Simulation summary

r2SCAN + spin-orbit coupling gives cubic rubidium sulfide a r²SCAN energy gap with spin-orbit interaction of 2.41 eV.
r2SCAN + spin-orbit coupling gives RbTl2ZnCl5 (I4/mcm) a r²SCAN energy gap with spin-orbit interaction of 3.37 eV.
r2SCAN + spin-orbit coupling gives Rb3VTeSe3 (R3m) a r²SCAN energy gap with spin-orbit interaction of 1.32 eV.
r2SCAN + spin-orbit coupling predicts that C4H6CdClN2O4P (P-1) has a r²SCAN energy gap with spin-orbit interaction of 3.18 eV.
r2SCAN + spin-orbit coupling predicts that Lu11Y5O24 (C2) has a r²SCAN energy gap with spin-orbit interaction of 4.18 eV.
r2SCAN + spin-orbit coupling predicts that Tl2Au2ThTe4 (C2/m) has a r²SCAN energy gap with spin-orbit interaction of 0.60 eV.
r2SCAN + spin-orbit coupling predicts that TlTaSe3 (Pnma) has a r²SCAN energy gap with spin-orbit interaction of 0.38 eV.
r2SCAN + spin-orbit coupling gives Ca6AsP2N (P21/c) a r²SCAN energy gap with spin-orbit interaction of 1.60 eV.
r2SCAN + spin-orbit coupling predicts that silver tetrachloroaurate (C2/c) has a r²SCAN energy gap with spin-orbit interaction of 0.76 eV.
r2SCAN + spin-orbit coupling gives Sc11Nb3O24 (P1) a r²SCAN energy gap with spin-orbit interaction of 3.47 eV.
r2SCAN + spin-orbit coupling gives CsSnSe3 (P-1) a r²SCAN energy gap with spin-orbit interaction of 1.34 eV.
r2SCAN + spin-orbit coupling gives CsKCl6 (P2/m) a r²SCAN energy gap with spin-orbit interaction of 2.59 eV.
r2SCAN + spin-orbit coupling predicts that C7H6N2O2S (Pna2_1) has a r²SCAN energy gap with spin-orbit interaction of 1.57 eV.
r2SCAN + spin-orbit coupling predicts that C12H12B2F4N4O (P21) has a r²SCAN energy gap with spin-orbit interaction of 2.25 eV.
r2SCAN + spin-orbit coupling predicts that Zn2InTaN4 (Pmn2_1) has a r²SCAN energy gap with spin-orbit interaction of 2.14 eV.
r2SCAN + spin-orbit coupling predicts that Tl2Ca3F8 (C2/m) has a r²SCAN energy gap with spin-orbit interaction of 4.89 eV.